Calculated properties

| Compound | Symmetry | Case | Functional | Result |
|---|---|---|---|---|
| Hf10Ta2Be4HgSi8Te4 | C2/m | - | r²SCAN | average volume per atom 20 Å³ per atom |
| Sr2MgO2F2 | I4/mmm | - | r²SCAN | density ρ 4.31 g/cm3; atomisation energy per atom 5.18 eV atom⁻¹ |
| ZrGaGe2 | Cmcm | (010) surface, sites: 1 | RPA, on RPBE's structures | ΔE_H* (RPA) -0.22 eV; RPA adsorption energy of OH -0.22 eV; RPA adsorption energy of H relative to that of OH 0.00 eV |
| Th4Ge3Bi | Pmmm | (001) surface | RPBE | nitrogen adsorption energy calculated with the RPBE functional -0.88 eV |
| LaBiIn2S6 | Pmn21 | - | the study of doping limits (r2SCAN+rVV10, against HSE06's band edges) | CBM energy minus n-type Fermi-level pinning energy 0.25 eV |
| Na5Au3Hf4O12 | No. 12 | - | an optimally tuned hybrid (PBE-based) | tuned amount of Fock exchange in the short range 30.5 %; position variance ⟨r²⟩ − ⟨r⟩² of the tuning Wannier function 1.72 Å² |
| TaMoB2 (111) | No. 38 | - | r²SCAN | specific surface energy 2.8 J/m2 |
| Sc3TiAs4 | No. 166 | - | r²SCAN | average volume per atom 20 Å³ per atom |
| AgIn5Se4S4 | No. 216 | - | r2SCAN+rVV10 | density ρ 5.47 g/cm3; energy relative to competing phases 32 meV atom⁻¹; atomisation energy per atom 3.47 eV atom⁻¹; N(EF) 0.06 per eV per atom |
| KGaSe2 | No. 15 | - | HSE | calculated smallest direct gap 2.96 eV; calculated fundamental gap including spin–orbit effects 2.91 eV |
| Ta8N13 | No. 38 | - | r²SCAN | bulk modulus 250 GPa |
| Co2RuAl3 (10-13) | No. 164 | non-spin-polarized | r²SCAN | specific surface energy 2.8 J/m2 |
| zircon-type hafnium(IV) silicate (100) | - | - | r²SCAN | r2SCAN-calculated energy of nondissociative adsorption of H2 -0.15 eV |
| Ti3TaIr2O | Fd-3m | - | r²SCAN | bulk modulus 235 GPa |
| Zr3Fe3SiP2 | P-62m | no spin | r²SCAN | density ρ 6.97 g/cm3; atomisation energy per atom 5.54 eV atom⁻¹; N(EF) 0.593 per eV per atom |
| 4H-niobium(IV) selenide | No. 187 | - | r2SCAN+rVV10 | heat of formation -1.0 eV atom⁻¹ |